Calculated properties

Pd2NiSi4 (space group R-3m) | SevenNet-l3i5 (machine-learned potential) | mean atomic volume 14.9 A^3/atom